Simulation summary

formula, space group, case, theory, remark, net magnetic moment μ [μ_B/atom]
Rb2VF2Cl4, C2/m, "(110) surface, 16.8 Å film", LDA+U, -, 0.11
tetragonal MnFe2Ni3, P4/nmm, -, HSE06, -, 1.91
WMnNi2, I4/mmm, "(100) surface, 3.5 Å film", PBEsol, -, 0.85
BaYb2NiO5, -, "(100) slab, thickness ≈ 7 Å, Co substituted for the outermost Ni", HSE06, "doubtful: the run may have ended in a false, metastable or unconverged electronic or spin state; 4f moments left out", 0.06
cubic Sr2CaRuO6, Fm-3m, -, r2SCAN+D3(BJ), not the ground state, 0.20
trigonal CoAl(11-20) surface, P3m1, 8.0 Å thick, r²SCAN, -, 0.71
cubic Co3AuN, Pm-3m, -, OFR2, -, 0.90
MoO2, -, "(111) slab, thickness t ≈ 8 Å", HSEsol, -, 0.67
Cu4MnSe4, I-42m, "(001) surface, 22.2 Å film", BLYP, -, 0.33
AgCuF6, R-3, -, PBEsol, -, 0.00
rhombohedral CoNi3(11-20) surface, R-3m, 6.1 Å thick, HSE06, -, 1.11
BaV2CoO8, P-3, "(10-10) surface, 13.4 Å film", HSE06, -, 0.08
rhombohedral CoAg2Cu(11-20) surface, R3m, 5.4 Å thick, HSE06, -, 0.53
monoclinic CsFeI3, C2/m, -, HSE06, -, 0.80
tetragonal MnNi2Ga3, P4/mmm, -, PBEsol, -, 0.33
Zr2PdNi2, -, "(100) slab, slab thickness of about 10 Å, indexed in the ordered cell, Ni atoms nearest the surface replaced with Fe", HSE06, -, 0.33
tetragonal Cs2IrClBr5(100) surface, I4mm, 14.7 Å thick, r²SCAN, -, 0.11
monoclinic CoPdNi, C2/m, -, LDA+SOC, -, 0.92
monoclinic NaLiMnI2Br2, C2, -, PBE0-1/3, -, 0.71
trigonal FeCo6Pd(11-20) surface, P3m1, 3.8 Å thick, HSE06, "doubtful: the run may have ended in a false, metastable or unconverged electronic or spin state", 1.94
RbNiInCl6, P312, "(11-20) surface, 12.7 Å film", PBEsol, -, 0.22
SrCuNiF6, C2, "(100) surface, 8.1 Å film", r²SCAN, -, 0.33
monoclinic AgTl2CrCl6(010) surface, C2/m, 6.9 Å thick, HSE06, -, 0.30
tetragonal Cs2MoOF5(100) surface, I4mm, 9.7 Å thick, r²SCAN, -, 0.11